Computed values

formula	symmetry	functional	result
Ca₈N₂Sn	#71	r2SCAN+rVV10	C44 9.7 GPa; C55 36.6 GPa; C66 30.2 GPa
LuO₂Rb	#166	r2SCAN	C11 209 GPa; C12 54.8 GPa; C13 37.2 GPa; C33 177 GPa; C44 38.0 GPa; C14 7.7 GPa
La5NbN6	C2/m	r2SCAN	C46 0.4 GPa
Pd₄PtSn₁₀	#166	r2SCAN	C11 130 GPa; C12 75.9 GPa; C13 76.9 GPa; C33 127 GPa; C44 26.6 GPa; C14 0.8 GPa
Ni₂PdSb	#59	r2SCAN	C11 255 GPa; C12 159 GPa; C13 134 GPa; C22 199 GPa; C23 166 GPa; C33 211 GPa
C₁₃H₁₈N₂OS	#9	r2SCAN+rVV10	C11 20.8 GPa; C12 9.0 GPa; C13 6.2 GPa; C22 19.4 GPa; C23 5.2 GPa; C33 28.8 GPa
Au₂BaGeS₂Te₂	#5	r2SCAN+rVV10	C46 -3.7 GPa
AuB₄Pd₁₂	#204	r2SCAN	C11 269 GPa; C12 112 GPa; C44 11.5 GPa
Sc4Sb3Se	Pmm2	r2SCAN	C11 112 GPa; C12 49.9 GPa; C13 44.5 GPa; C22 141 GPa; C23 49.9 GPa; C33 115 GPa
BiCdSb	#1	r2SCAN+rVV10	C24 -1.2 GPa; C25 -0.3 GPa; C26 4.2 GPa; C34 -2.4 GPa; C35 0.4 GPa; C36 0.0 GPa
Ru₆Sc₅Si	#71	r2SCAN	C44 55.3 GPa; C55 95.4 GPa; C66 52.6 GPa
ordered MnSe₁.₅S₀.₅	#164	r2SCAN+rVV10	C11 114 GPa; C12 26.7 GPa; C13 23.0 GPa; C33 28.6 GPa; C44 11.6 GPa; C14 -5.7 GPa
InMg₅	#38	r2SCAN	C44 16.3 GPa; C55 16.4 GPa; C66 17.2 GPa
RhSe₂Zr₆	#189	r2SCAN	C11 207 GPa; C12 86.2 GPa; C13 90.6 GPa; C33 203 GPa; C44 72.5 GPa
GeRh₅Sc₂	#55	r2SCAN	C44 106 GPa; C55 110 GPa; C66 64.4 GPa
Sc8RhCu2	C2/m	r2SCAN	C11 118 GPa; C12 53.2 GPa; C13 62.6 GPa; C22 129 GPa; C23 53.4 GPa; C33 126 GPa
NbV₁₄W	#65	r2SCAN	C44 65.6 GPa; C55 29.7 GPa; C66 52.3 GPa
Ca₂N₄NbTa	#10	r2SCAN	C44 149 GPa; C55 148 GPa; C66 161 GPa; C15 -20.7 GPa; C25 22.0 GPa; C35 0.2 GPa
AlBa₂Ge₃Zn₄	#115	r2SCAN	C11 99.8 GPa; C12 37.5 GPa; C13 41.5 GPa; C33 96.8 GPa; C44 36.7 GPa; C66 42.6 GPa
Ba₂H₆NiO₆	#14	r2SCAN+U	C46 3.3 GPa
Ag2NiCr2Se6	C2/m	r2SCAN	C44 8.8 GPa; C55 6.1 GPa; C66 35.5 GPa; C15 -5.9 GPa; C25 -3.8 GPa; C35 -9.5 GPa
MgSn₅Te₆	#12	r2SCAN+rVV10	C46 18.5 GPa
Ga₂Mg₃S₆	#146	r2SCAN	C11 66.9 GPa; C12 28.3 GPa; C13 26.8 GPa; C33 85.5 GPa; C44 19.3 GPa; C14 -0.2 GPa
Cs3Al2P3	P21/m	r2SCAN+rVV10	C46 1.0 GPa